crystal, functional, remark, result
melt-quenched amorphous Ge0.1Sb0.08Te0.82, r2SCAN+rVV10, a learned potential made the glass; this method failed its lab check; its conductivities tend to be low, 600 K thermal conductivity by the Allen-Feldman (AF) method 0.138 W/m-K
amorphous Si oxynitride with 95% N, r2SCAN+rVV10, a learned potential made the glass; this method failed its lab check; its conductivities tend to be low, 600 K thermal conductivity by the Allen-Feldman (AF) method 1.91 W/m-K
melt-quenched amorphous Si0.24S0.76, r2SCAN+rVV10, a learned potential made the glass; this method failed its lab check; its conductivities tend to be low, 600 K thermal conductivity by the Allen-Feldman (AF) method 0.214 W/m-K
amorphous Y3Al5O12, r2SCAN+rVV10, a learned potential made the glass; this method failed its lab check; its conductivities tend to be low, 600 K thermal conductivity by the Allen-Feldman (AF) method 1.20 W/m-K
melt-quenched amorphous Ta0.89Hf0.11O2.45, r2SCAN+rVV10, a learned potential made the glass; this method failed its lab check; its conductivities tend to be low, 100 K thermal conductivity by the Allen-Feldman (AF) method 0.347 W/m-K; 150 K thermal conductivity by the Allen-Feldman (AF) method 0.461 W/m-K; 200 K thermal conductivity by the Allen-Feldman (AF) method 0.544 W/m-K; 250 K thermal conductivity by the Allen-Feldman (AF) method 0.605 W/m-K; 400 K thermal conductivity by the Allen-Feldman (AF) method 0.712 W/m-K; 500 K thermal conductivity by the Allen-Feldman (AF) method 0.748 W/m-K
melt-quenched amorphous As0.12Te0.5S0.38, r2SCAN+rVV10, a learned potential made the glass; this method failed its lab check; its conductivities tend to be low, 600 K thermal conductivity by the Allen-Feldman (AF) method 0.141 W/m-K
amorphous Si56Ge36Ca8 oxide, r2SCAN+rVV10, a learned potential made the glass; this method failed its lab check; its conductivities tend to be low, 600 K thermal conductivity by the Allen-Feldman (AF) method 0.830 W/m-K
melt-quenched amorphous Ti0.51Te0.49O2, r2SCAN+rVV10, a learned potential made the glass; this method failed its lab check; its conductivities tend to be low, 600 K thermal conductivity by the Allen-Feldman (AF) method 0.849 W/m-K